First-principles data

compound, symmetry, case, functional, remark, result
magnesium germanide, No. 157, -, WC, -, density of states N(E) averaged over approximately E_F ± 0.4 eV 0.226 states/eV per atom
Ta2Hf2C3N, No. 47, "C_N^0 center, 32-atom cell", r²SCAN, -, density of states N(E) averaged over approximately E_F ± 0.4 eV 0.215 states/eV per atom
MoHfSb, No. 139, "Re_Mo center, 10% Re", r²SCAN, -, density of states N(E) averaged over approximately E_F ± 0.4 eV 0.358 states/eV per atom
BeCu3S4, P-43m, -, LAK, -, density of states N(E) averaged over approximately E_F ± 0.4 eV 0.595 states/eV per atom
Zn7Nb6, No. 166, "Zr_Nb center (15-fold site), 1 in 24", HSE03, -, density of states N(E) averaged over approximately E_F ± 0.4 eV 0.515 states/eV per atom
ordered Sn0.3125Ge0.6875, No. 1, "v_Ge^0 center (site 11 of 11), 48-atom cell", HSE06, doubtful, density of states N(E) averaged over approximately E_F ± 0.4 eV 0.145 states/eV per atom
Ni5Ti5Ge6, No. 6, -, HSE06, -, density of states N(E) averaged over approximately E_F ± 0.4 eV 0.421 states/eV per atom
SnZrHf2Se8, No. 10, "Li_i^0 center, 24-atom cell", r2SCAN+D3(BJ), -, density of states N(E) averaged over approximately E_F ± 0.4 eV 0.169 states/eV per atom
Al2Cu8NiRu, No. 156, -, r²SCAN, -, density of states N(E) averaged over approximately E_F ± 0.4 eV 0.512 states/eV per atom
Ru3Ti2Sc, No. 123, -, r2SCAN+SOC, -, density of states N(E) averaged over approximately E_F ± 0.4 eV 0.370 states/eV per atom
Zn6W, No. 225, "Cr_W center, 1 in 4", HSE06, doubtful, density of states N(E) averaged over approximately E_F ± 0.4 eV 0.223 states/eV per atom; total spin moment per cell 2.289 μ_B
famatinite (Cu3SbS4), -, "Mn_Cu center (site 1 of 2), 1 in 12", r2SCAN+rVV10, -, density of states N(E) averaged over approximately E_F ± 0.4 eV 0.267 states/eV per atom; spin polarization around the Fermi energy -4.26 %; total spin moment per cell 4.534 μ_B; largest on-site spin moment 4.179 μ_B